Calculated properties

[DFT (r2SCAN)] CeNi2Si2 (I4/mmm): formation energy = -0.8 eV/atom
[r2SCAN+U] Tl2HgUBr8 (P2/m, No. 10): site moments (U) = 1.95 μB
[DFT (r2SCAN)] Sc5In4 (P63/mcm, No. 193): plasma frequency = 1.89 eV, rms Fermi velocity = 2.20 ×10⁵ m/s, resistivity times mean free path = 33.6 ×10⁻¹⁶ Ω m², lowest plasma frequency = 1.67 eV, highest plasma frequency = 2.25 eV, resistivity times mean free path along best axis = 23.8 ×10⁻¹⁶ Ω m²
[hybrid DFT (HSE06)] CsCuPaTe3 (Cmcm): theoretical least direct gap = 1.82 eV
[DFT (r2SCAN)] Y2ScMgC (P4/mmm): states at the Fermi level = 0.83 per eV per atom
[r2SCAN+rVV10] C6H16Cl2CuN8O2S2 (P21/c, No. 14): mean Bader charge (Cl) = -0.76 e
[r2SCAN+rVV10 shifted to the HSE06 gap] TbTmS2Cl2 (Pmm2): refractive index at 589 nm (along a) = 2.16, refractive index at 589 nm (along b) = 2.28, refractive index at 589 nm (along c) = 2.06
[r2SCAN + spin-orbit coupling] Sr2CaO3 (Fddd): valence spin splitting = 0.00 meV, valence spin splitting coefficient α = 0.00 eV Å, conduction spin splitting = 0.00 meV, conduction spin splitting coefficient α = 0.00 eV Å